First-principles data

NO adsorbate layer on the Si termination of hexagonal MoSi2(10-11), lateral cell area: 1.07 nm²; rev-vdW-DF2 (remark: the surface itself rearranges); work function (8.4 per nm²): 6.59 eV; mean Bader charge per adsorbate (8.4 per nm²): -1.83 e
an adlayer of SiF on Mo(111), 1.2 nm² cell; rev-vdW-DF2 (remark: lies above a mixture of thinner and denser layers in rev-vdW-DF2); work function (6.7 per nm²): 6.03 eV; mean Bader charge per adsorbate (6.7 per nm²): -0.39 e
cobalt metal (Co) [Fm-3m], freestanding 0.52-nm-thick (100)-oriented thin film, 3-atomic-layer-thick film; r2SCAN on rescaled PBEsol geometries (remark: this method missed its lab check on elements' work functions); work function: 4.37 eV
bare Ru(0001) surface, inhibitor layer of trichloro(propyl)silane (bound by Si(nPr)Cl3 → SiC3H7Cl* + 2 Cl*), 1.57 nm² supercell, coverage of 0.6 molecules/nm²; r2SCAN+rVV10 (remark: the first product reacted further); work function: 4.69 eV
an adlayer of atomic N on Si-terminated C54-TiSi2(111), 1.36 nm² cell; rev-vdW-DF2 (remark: the surface itself rearranges; at best metastable in rev-vdW-DF2; lies above a mixture of thinner and denser layers in rev-vdW-DF2); work function (11.0 per nm²): 4.95 eV; mean Bader charge per adsorbate (11.0 per nm²): -2.01 e
atomic Si adlayer on Rh(111), lateral cell area: 1.01 nm²; rev-vdW-DF2; work function (1.0 per nm²): 5.30 eV; mean Bader charge per adsorbate (1.0 per nm²): 0.81 e; work function (4.0 per nm²): 5.05 eV; mean Bader charge per adsorbate (4.0 per nm²): 0.79 e; work function (6.0 per nm²): 5.05 eV; mean Bader charge per adsorbate (6.0 per nm²): 0.72 e
RhAl [Pm-3m], free-standing 1.04 nm thick (100) film, 7 atomic layers, both faces Al-terminated; PBEsol on rescaled r2SCAN geometries (remark: this method missed its lab check on elements' work functions; the relaxation wasn't fully converged); work function: 4.06 eV
NH adlayer on Al-terminated NiAl(100), lateral cell area: 1.0 nm²; rev-vdW-DF2 (remark: the surface itself rearranges; lies above a mixture of thinner and denser layers in rev-vdW-DF2; may be far too high, as forms that rebuild the surface were set aside); work function (10.0 per nm²): 2.63 eV; mean Bader charge per adsorbate (10.0 per nm²): -1.63 e
initially bare Ir(100), after adsorbing 27.2 H per nm², 1.18 nm² cell; r2SCAN+rVV10 (remark: this method missed its lab check on level shifts); work function: 4.51 eV; change in work function from the unmodified surface: -1.22 eV
S adsorbed on clean Cu(110), coverage 5.6 nm⁻², A = 0.72 nm² per surface cell; RPBE//r2SCAN+rVV10 (remark: r2SCAN+rVV10 missed its lab check on level shifts); work function: 4.93 eV; change in work function from the unmodified surface: 0.63 eV
one Ni atom on a free-standing graphene monolayer with a divacancy and 4 substitutional O at its rim, adsorption geometry, 70-atom sheet under periodic boundary conditions; r2SCAN+rVV10; work function (on the atom's side): 3.68 eV
oxygen adatom layer on the CoSi2(110) surface exposing both cobalt and silicon, lateral cell area: 1.21 nm²; rev-vdW-DF2 (remark: the surface itself rearranges; at best metastable in rev-vdW-DF2; the program warned about an electronic state; may be far too high, as forms that rebuild the surface were set aside); work function (19.8 per nm²): 5.98 eV; mean Bader charge per adsorbate (19.8 per nm²): -1.52 e